First-principles data

At the DFT (r2SCAN) level, Ba2Sc2P2N (space group I4/mmm) (remark: doubtful: it relaxed to a cell whose proportions differ from the given one's by over 8%) shows a bulk modulus of 28 GPa.
According to PET-OMat-S+D3(BJ) (machine-learned potential), KBaSb (space group F-43m, No. 216) has a bulk modulus of 18 GPa.
According to DFT-PBEsol, Cd3Mn2SeTe4 (space group I-4m2) (remark: not the ground state) has a bulk modulus of 44 GPa.
According to DFT-PBEsol, BaCuIn (space group P-6m2, No. 187) has a bulk modulus of 38 GPa.
According to PET-OMat-S (machine-learned potential), Ta5Mo (space group Cmmm, No. 65) has a bulk modulus of 196 GPa.
At the DFT (LDA) level, Sc2AlTl (space group Fm-3m, No. 225) shows a bulk modulus of 84 GPa.
At the PET-OMat-S (machine-learned potential) level, K2Li2TiSe4 (space group C2/m) shows a bulk modulus of 33 GPa.
At the DFT-PBEsol level, YGaSi2 (space group P4/mmm, No. 123) shows a bulk modulus of 88 GPa.